We ran ωB97M-V//ωB97X-D3(BJ) on gaseous Se2 (name: diselenium) (remark: not checked against measurements) and found that its IE_v is 8.96 eV, its AIE is 8.88 eV, its EA_vert is 1.81 eV and its vertical photodetachment energy of the anion is 2.07 eV.
When gaseous AlMe(iBu) (name: isobutyl(methyl)aluminium) is calculated with B2GP-PLYP-D3(BJ)//ωB97X-D3(BJ) (remark: not checked against measurements), the IE_v is 6.70 eV, the EA_vert is 0.52 eV, the EA_ad is 0.89 eV and the vertical photodetachment energy of the anion is 1.14 eV.
We ran ωB97M-V//ωB97X-D3(BJ) on gaseous Si(O)Me2 (name: dimethyloxosilicon) (remark: not checked against measurements) and found that its IE_v is 9.79 eV, its AIE is 9.38 eV, its EA_ad is 0.25 eV and its vertical photodetachment energy of the anion is 1.17 eV.
We ran B2GP-PLYP-D3(BJ)//ωB97X-D3(BJ) on gaseous CHF2 (name: difluoromethyl radical) (remark: not checked against measurements) and found that its IE_v is 10.09 eV and its vertical photodetachment energy of the anion is 1.68 eV.
When gaseous MoCp2(OMe)2 (name: bis(cyclopentadienyl)dimethoxomolybdenum) is calculated with ωB97M-V//ωB97X-D3(BJ) (remark: not checked against measurements), the IE_v is 6.35 eV and the AIE is 5.99 eV.
We ran r2SCAN-D4//ωB97X-D3(BJ) on gaseous As(O)H (name: hydridooxoarsenic) (remark: not checked against measurements) and found that its IE_v is 9.92 eV, its adiabatic ionisation potential (AIP) for forming the rearranged cation is 8.24 eV, its EA_vert is 1.32 eV, its EA_ad is 1.49 eV and its vertical photodetachment energy of the anion is 1.53 eV.
We ran PBE0-D3(BJ)//ωB97X-D3(BJ) on gaseous BH2(SiH3) (name: (silyl)borane) (remark: not checked against measurements) and found that its IE_v is 10.74 eV, its AIE is 9.40 eV, its EA_vert is 0.68 eV, its EA_ad is 0.94 eV and its vertical photodetachment energy of the anion is 1.04 eV.
When gaseous GeClBr3 (name: tribromochlorogermane) is calculated with ωB97M-V//ωB97X-D3(BJ), the IE_v is 10.96 eV.
We ran ωB97M-V//ωB97X-D3(BJ) on gaseous B(OEt)2 (name: diethoxoboron) (remark: not checked against measurements) and found that its IE_v is 7.65 eV, its AIE is 5.56 eV, its EA_vert is 0.01 eV, its EA_ad is 0.58 eV and its vertical photodetachment energy of the anion is 0.94 eV.
We ran CCSD(T)//ωB97X-D3(BJ) on gaseous pyrazole and found that its IE_v is 9.57 eV and its AIE is 9.23 eV.
We ran r2SCAN-D4//ωB97X-D3(BJ) on gaseous CuCp(NH3) (name: ammine(cyclopentadienyl)copper) (remark: not checked against measurements) and found that its IE_v is 6.61 eV and its AIE is 6.51 eV.
We ran B2GP-PLYP-D3(BJ)//ωB97X-D3(BJ) on gaseous NI (name: nitrogen monoiodide) (remark: not checked against measurements) and found that its IE_v is 9.99 eV, its AIE is 9.98 eV, its EA_vert is 1.00 eV, its adiabatic electron affinity (anion is a weakly bound complex of fragments) is 1.48 eV and its anion vertical detachment energy (anion consists of loosely bound fragments) is 2.86 eV.